DFT results

Formula & System & Functional & Remark & Mean Mo 3d binding energy minus its electrode-interior mean in the initial-state picture [eV] & Minimum initial-state Mo 3d core-level shift relative to the mean line inside the electrode [eV] & Mo 3d ΔBE (initial state, max) vs. the electrode-interior average [eV] \\
\hline
(010)-oriented monoclinic HfO$_{2}$ between (110)-oriented molybdenum electrodes with an additional 5.6 oxygen atoms per square nanometre & model's 3 Mo atoms bonded to seven Mo and three O in the electrode in a stack & PBEsol on r²SCAN geometries & atoms' shifts narrowly missed their lab check; one small model of the interface & 0.53 & 0.44 & 0.58 \\